{"compound": "Hf3RhCo2", "space_group": "P4/mmm", "system": "(110) surface, 8.9 Å film", "method": "DFT-HSE06", "density of states within about 0.2 eV of the Fermi level [states/eV per atom]": 0.423, "spin polarisation near the Fermi level [%]": 2.93, "largest spin moment on one atom [μB]": 1.724}
{"compound": "Pd3Ag2Sn", "space_group": "Cmmm", "system": "(010) surface, 6.1 Å film", "method": "vdW-DF", "theoretical band gap [eV]": 0.00}
{"compound": "monoclinic SrY4Se5(110) slab", "space_group": "No. 12", "system": "7.7 Å slab", "method": "BEEF-vdW", "density of states within about 0.2 eV of the Fermi level [states/eV per atom]": 0.624}
{"compound": "tetragonal Sr2Sc2Bi2S", "space_group": "No. 139", "system": "neutral Sc monovacancy, 35-atom simulation cell", "method": "DFT-PBEsol", "density of states within about 0.4 eV of the Fermi level [states/eV per atom]": 0.807}
{"compound": "monoclinic ZrPdGe(010) slab", "space_group": "No. 11", "system": "3.9 Å slab", "method": "v2-sregTM", "ionization energy [eV]": 4.58}
{"compound": "HgZnSSe", "space_group": "Cm", "method": "DFT-PBEsol", "theoretical band gap [eV]": 0.17}
{"compound": "Hf6PtTe2", "space_group": "P-62m", "system": "(10-10) surface, 6.6 Å film", "method": "DFT-r2SCAN", "theoretical band gap [eV]": 0.00}
{"compound": "SrMg2Rh2", "space_group": "P4/mbm", "system": "neutral Sr vacancy, 30-atom cell", "method": "SOGGA", "density of states within about 0.4 eV of the Fermi level [states/eV per atom]": 0.770}
{"compound": "Mn3FeB4", "space_group": "Pm", "system": "Cr substituting for Fe, 1 in 4", "method": "DFT-PBEsol", "substitution energy [eV]": 0.24}
{"compound": "tetragonal Ag12Zn3Sn", "space_group": "No. 123", "system": "neutral antisite Zn on the Ag sublattice (site 5 of 5), pure-element reservoirs, 32-atom supercell", "method": "DFT-PBEsol", "formation energy [eV]": 0.01}
{"compound": "Zn3Se2Te", "space_group": "P3m1", "system": "Cl substituting for Se (site 1 of 2), 1 in 8", "method": "PET-OMat-S (machine-learned potential)", "substitution energy [eV]": 0.44}
{"compound": "La2FeCoO6", "space_group": "R-3", "method": "PET-OMat-S (machine-learned potential)", "volume [Å³/atom]": 11.8}
{"compound": "triclinic Y6RuI10", "space_group": "No. 2", "system": "neutral I self-interstitial, 34-atom simulation cell", "method": "DFT-r2SCAN", "remark": "doubtful: the cell isn't fully relaxed", "net spin moment of the cell [μB]": 1, "largest spin moment on one atom [μB]": 0.205}
{"compound": "Ga5PAs4", "space_group": "Imm2", "method": "DFT-PBEsol", "longitudinal speed of sound in a polycrystal [km/s]": 5.097, "transverse speed of sound in a polycrystal [km/s]": 2.976, "elastic Debye temperature [K]": 350.1}
{"compound": "tetragonal Mg2AgGaS4", "space_group": "No. 121", "method": "DFT-HSE06", "median energy of the optical transitions [eV]": 7.857}
{"compound": "triclinic Ga5AlPSb5", "space_group": "No. 1", "system": "neutral antisite P on the Ga sublattice (site 3 of 5), 24-atom simulation cell", "method": "r²SCAN+SOC", "theoretical gap between filled and empty levels [eV]": 0.000}